Computed values

r2SCAN+rVV10 predicts that BaLaBi (I4/mmm) has a formation energy of -0.96 eV atom⁻¹.